DFT results

When the PtSSe-on-SnS₂ bilayer, AbC AbC stacked, with the PtSSe layer ordered S-Pt-Se upward (sites lettered from the bottom, anions in capitals, strained to a common lattice) is calculated with rev-vdW-DF2 (remark: not checked against measurements), the electrostatic potential step (vacuum above minus below) is 550.8 mV, the interlayer shear mode of rigid layers is 23.6 cm-1 and the interlayer breathing mode of rigid layers is 29.2 cm-1.